Compound & Case & Theory & Remark & Result \\
\hline
am-InGaZnO$_{4}$ & O atom (bonded to 2 In and 1 Ga; 3.93 Å from the defect) at an O vacancy holding one H (charge -1; as H on metal; the missing O was bonded to 1 Ga and 2 Zn; nearest metals Zn at 1.9 Å, Ga at 2.0 Å, Zn at 2.1 Å, Ga at 2.6 Å and Zn at 2.9 Å) & r²SCAN & such values missed their lab check; a learned potential made the glass; metals trap two of the electrons, and in HSE06 such forms are almost never as stable as charge +1; includes a lasting rearrangement of the glass & C_Q(¹⁷O) 5.68 MHz; asymmetry η$_{Q}$ of the quadrupole coupling tensor 0.48 \\
am-Ga$_{2}$O$_{3}$ & O atom (bonded to 3 Ga; 3.16 Å from the defect) at interstitial H (charge -1; as H on metal; nearest metals Ga at 1.5 Å, Ga at 2.7 Å, Ga at 2.9 Å, Ga at 3.1 Å and Ga at 3.4 Å) & r²SCAN & such values missed their lab check; a learned potential made the glass; usually not the lowest form at this charge & C_Q(¹⁷O) 6.24 MHz; asymmetry η$_{Q}$ of the quadrupole coupling tensor 0.37 \\
amorphous multicomponent oxide with In, Ga and Zn cations in a mole ratio of 3:1:1 & O atom (bonded to 2 In and 2 Zn; 3.45 Å from the defect) at interstitial H (charge -1; as a hydroxyl; nearest metals In at 2.5 Å, In at 2.6 Å, In at 2.7 Å, Zn at 2.8 Å and In at 2.8 Å) & r²SCAN & such values missed their lab check; a learned potential made the glass; metals trap two of the electrons, and in HSE06 such forms are almost never as stable as charge +1; includes a lasting rearrangement of the glass & C_Q(¹⁷O) 2.95 MHz; asymmetry η$_{Q}$ of the quadrupole coupling tensor 0.68 \\
amorphous In-Ga-Zn oxide (In:Ga:Zn = 4:2:3) & O atom (bonded to 2 In, 1 Ga and 1 Zn at 1.91 to 2.26 Å), defect-free, quenched sample 1 & LAK on r2SCAN geometries & such values missed their lab check; a learned potential made the glass & C_Q(¹⁷O) 2.75 MHz \\
am-In$_{2}$O$_{3}$ & O atom (bonded to 3 In; 3.26 Å from the defect) at an O vacancy holding two H (charge 0; as two H on metals; the missing O was bonded to 4 In; nearest metals In at 2.0 Å, In at 2.2 Å, In at 2.3 Å, In at 2.6 Å and In at 3.7 Å) & HSE06 on r2SCAN geometries & such values missed their lab check; a learned potential made the glass & C_Q(¹⁷O) 4.92 MHz \\
amorphous multicomponent oxide with In, Ga and Zn cations in a mole ratio of 3:1:2 & O atom (bonded to 3 In and 1 Ga at 1.85 to 2.42 Å), defect-free, quenched sample 1 & LAK on r2SCAN geometries & such values missed their lab check; a learned potential made the glass & C_Q(¹⁷O) -3.75 MHz \\
amorphous multicomponent oxide with In, Ga and Zn cations in a mole ratio of 5:1:3 & O atom (bonded to 3 In and 1 Zn; 3.19 Å from the defect) at an O vacancy (charge 0; the missing O was bonded to 3 In and 1 Ga; nearest metals In at 2.0 Å, In at 2.1 Å, In at 2.3 Å, Ga at 2.6 Å and In at 3.5 Å) & r²SCAN & such values missed their lab check; a learned potential made the glass; it may ionize in a larger cell & C_Q(¹⁷O) 1.68 MHz; asymmetry η$_{Q}$ of the quadrupole coupling tensor 0.72 \\
amorphous ternary oxide containing indium and gallium in a mole ratio of 3 to 1 & O atom (bonded to 2 In and 1 Ga; 3.41 Å from the defect) at an O vacancy (charge 0; the missing O was bonded to 2 In and 1 Ga; nearest metals Ga at 1.6 Å, In at 2.0 Å, In at 2.6 Å, In at 2.9 Å and In at 3.7 Å) & HSE06 on r2SCAN geometries & such values missed their lab check; a learned potential made the glass & C_Q(¹⁷O) 6.34 MHz \\